PdCl2 (bulk) in Pnnm, etch reaction PdCl2(s) + 2 Hhfac(g) → Pd(hfac)2(g) + 2 HCl(g)
functional: r²SCAN+rVV10
overall reaction energy per atom removed: 1.34 eV

fluorinated (111)-oriented slab of bixbyite Y2O3 with 3.1 × 10¹⁴ fluorine atoms per cm², reaction Y* + 3 F* + 2 SiI4(g) → Y vacancy + YFI2(g) + 2 SiFI3(g) at a top Y atom (originally bonded to 3 O and 3 F), A = 1.94 nm² per surface cell
functional: rev-vdW-DF2//r²SCAN+rVV10
remark: r2SCAN+rVV10 missed its lab check on which materials etch
overall reaction energy per atom removed: 7.18 eV

(-111)-oriented β-ZrF4 surface, reaction Zr* + 4 F* + 3 SiI4(g) → Zr vacancy + ZrFI3(g) + 3 SiFI3(g) at a top Zr atom (originally bonded to 6 F), A = 1.80 nm² per surface cell
functional: rev-vdW-DF2//r²SCAN+rVV10
remark: r2SCAN+rVV10 missed its lab check on which materials etch
overall reaction energy per atom removed: 1.56 eV

SnF4 (bulk) in I4/mmm, etch reaction SnF4(s) + H2O(g) → SnF3(OH)(g) + HF(g)
functional: ωB97M-V//r²SCAN+rVV10
remark: only r2SCAN+rVV10 has a lab check's verdict
overall reaction energy per atom removed: 2.16 eV

bulk HfF4 in C2/c, etch reaction HfF4(s) + 3 H2O(g) → HfF(OH)3(g) + 3 HF(g)
functional: ωB97M-V//r²SCAN+rVV10
remark: only r2SCAN+rVV10 has a lab check's verdict
overall reaction energy per atom removed: 4.28 eV

bulk YF3 in Pnma, etch reaction YF3(s) + 2 CH3OH(g) → YF(OCH3)2(g) + 2 HF(g)
functional: r²SCAN+rVV10
overall reaction energy per atom removed: 5.97 eV

5-fold site of α-AlF3(01-12), reaction Al* + 3 F* + 3 H2O(g) → Al vacancy + Al(OH)3(g) + 3 HF(g) at a top Al atom (originally bonded to 5 F), A = 1.92 nm² per surface cell
functional: HSE06-D3(BJ)//r²SCAN+rVV10
remark: r2SCAN+rVV10 missed its lab check on which materials etch
overall reaction energy per atom removed: 6.61 eV

fluorinated monoclinic ZrO2(-111), with 18.0 F per nm², reaction Zr* + 4 F* + 4 HBr(g) → Zr vacancy + ZrBr4(g) + 4 HF(g) at a top Zr atom (originally bonded to 6 F; already out on the surface, 6.4 Å from its lattice site), in a rebuilt form of the surface, 1.33 nm² cell
functional: HSE06-D3(BJ)//r²SCAN+rVV10
remark: r2SCAN+rVV10 missed its lab check on which materials etch; the surface has many rebuilt forms, and lower ones may exist; the surface is metastable, as it has a lower form
overall reaction energy per atom removed: 2.86 eV

fivefold site on the (01-12) surface of GaF3, reaction Ga* + 3 F* + 2 PEt3(g) → Ga vacancy + GaF3(PEt3)2(g) at a top Ga atom (originally bonded to 5 F), A = 2.01 nm² per surface cell
functional: ωB97M-V//r²SCAN+rVV10
remark: not checked against measurements
overall reaction energy per atom removed: 1.97 eV

fluorinated rutile SnO2 (110) facet with 9.3 × 10¹⁴ F atoms/cm², reaction Sn* + 4 F* + pyridine(g) → Sn vacancy + SnF4(py)(g) (py = pyridine) at a top Sn atom (originally bonded to 5 O and 1 F), A = 1.29 nm² per surface cell
functional: HSE06-D3(BJ)//r²SCAN+rVV10
remark: not checked against measurements; sensitive to the slab's thickness
overall reaction energy per atom removed: 4.41 eV

ScF3 (bulk) in Pm-3m, etch reaction ScF3(s) + 2 Hacnac(g) → ScF(acnac)2(g) + 2 HF(g) (acnac = 4-iminopent-2-en-2-olate)
functional: rev-vdW-DF2//r²SCAN+rVV10
remark: only r2SCAN+rVV10 has a lab check's verdict
overall reaction energy per atom removed: 2.79 eV

CoCl2(10-14) with one added CoCl2 unit, reaction Co* + 2 Cl* + 2 HNMe2(g) → Co(NMe2)2(g) + 2 HCl(g) at the added Co atom (originally bonded to 4 Cl), A = 1.49 nm² per surface cell
functional: r²SCAN+rVV10
remark: this method missed its lab check on which materials etch
overall reaction energy per atom removed: 3.44 eV